DFT results

SCAN+rVV10 predicts that a (10-10) slab of Hf$_6$AgSb$_2$ (thickness ≈ 13 Å, indices referred to the ordered cell) has a DOS within ~0.2 eV of E$_F$ of 0.857 states/eV per atom.